Computed values

crystal, symmetry, case, theory, remark, result
vitreous TeO2, -, "reaction Te-O + NH3 → Te-NH2 + H-O of one molecule with one Te-O bond, at one 2.12 Å bond picked for a low product, with the attacked Te bonded to 4 O, and the leaving O to 2 Te at an angle of 141° to the bond", PBE0-D3(BJ) on r2SCAN+rVV10 geometries, not checked against measurements; a learned potential made the glass; other bonds change too, ΔE(free molecule + empty glass → pre-reaction complex) 1.07 eV
amorphous indium gallium zinc oxide with an atomic ratio of In:Ga:Zn = 2:1:2, -, "O atom (bonded to 2 Ga and 1 Zn; 2.15 Å from the defect) at an O vacancy holding two H (charge +2; as one H on metal and a hydroxyl; the missing O was bonded to 3 In and 1 Zn; nearest metals Zn at 1.9 Å, In at 2.1 Å, In at 2.2 Å, Ga at 3.7 Å and In at 3.8 Å)", r2SCAN meta-GGA, such values missed their lab check; a learned potential made the glass, NQCC C_Q for ¹⁷O 3.65 MHz; electric-field-gradient (EFG) asymmetry η 0.55
Cr_1 on Rh(110), -, -, DFT (PBEsol), -, "shortest adatom–Rh bond length at the saddle point of the hop with the lowest activation energy 2.25 Å; elevation above the unadsorbed surface's outermost atom at the activated state of the easiest hop 0.99 Å; QTAIM (Bader) charge at the saddle point of the lowest-barrier hop 0.73 e; abs(μ_spin) on the adatom (Hirshfeld, easiest-hop saddle) 2.58 μ_B"
Al on a Si site at the Si-terminated CoSi2(111)/bilayer graphene coincidence interface, -, "one solute atom per 1.10 nm², matched at 3:7 surface cells, rotated by 10.9°, graphene strained by 0.1% and 0.1%", r2SCAN+rVV10, "the same calculation in r2SCAN missed its lab check; an idealized interface, with no sites tried inside the graphene", "Δ(2γ_int) per solute atom in the Rice-Wang model, solute on the CoSi2 fracture surface (negative = embrittling) 0.00 eV; W_sep(segregated) − W_sep(clean) per unit area, solute on the CoSi2 fracture surface 0.00 J m⁻²"
Si(100) 2×1 with both atoms of every dimer bearing one H, -, "etch step (*Si)2SiI2 + I(g) → (*Si)SiI3 + *Si• (I• breaking the Si-Si back bond; once the site has reacted with 1 HI), 1.18 nm² cell", RPBE//r2SCAN+rVV10, r2SCAN+rVV10 missed its lab check on barriers; a barrierless path may exist; a structure isn't fully relaxed; its electronic state is in doubt; semilocal DFT tends to lower or remove radicals' barriers; without the halogen atom's spin-orbit coupling, transition-state energy relative to the separated reactants 0.14 eV
a-InGaO (In:Ga = 1:2), -, hydroxyl's O at interstitial H (charge +1), r2SCAN with half a core hole, such values missed their lab check; a learned potential made the glass; some sites aren't minima in HSE06; some sites include a lasting rearrangement of the glass, "arithmetic mean of the oxygen K-edge onsets of 32 sites (defined at 0.25 Mb, 1 eV spectral broadening, energy axis calibrated with the measured ZnO peak) 533.87 eV; 32-site minimum of the O K-shell photoabsorption threshold Eth (0.25 Mb crossing, 1 eV smearing, calibrated to the experimental ZnO peak position) 532.96 eV; max E_onset of the O K edge (32 sites, σ_abs = 0.25 Mb, broadening 1 eV, aligned to exp. ZnO peak) 534.88 eV; 1σ scatter of the O K-edge XAS onset over 32 sites 0.58 eV; arithmetic mean of the oxygen K-edge onsets of the 7 sites whose bonding environment is 2 Ga (defined at 0.25 Mb, 1 eV spectral broadening, energy axis calibrated with the measured ZnO peak) 534.58 eV; O K-edge absorption onset averaged over the 7 sites bonded to 2 In and 1 Ga (0.25 Mb threshold, 1 eV broadening, calibrated to the measured ZnO peak) 533.50 eV"
amorphous Ga-Zn oxide (Ga:Zn = 1:1), -, "Zn atom (bonded to 3 O; to 4 O without the defect; 1.89 Å from the defect) at an O vacancy (charge 0; the missing O was bonded to 1 Ga and 3 Zn; nearest metals Zn at 1.6 Å, Zn at 1.6 Å, Zn at 1.9 Å, Ga at 2.2 Å and Ga at 3.2 Å)", LAK on r2SCAN geometries, such values missed their lab check; a learned potential made the glass, ⁶⁷Zn C_Q 7.3 MHz
Al3GaP4, "P-43m, cubic", "potassium substitutional on aluminum, an ordered alloy", r2SCAN meta-GGA, the spin is unsure, "no. of unpaired electrons for defect charge 0 2; no. of unpaired electrons for defect charge -1 1; no. of unpaired electrons for defect charge -2 0.0; local magnetic moment on the K atom in charge state 0, within its PAW sphere 0.09 μ_B"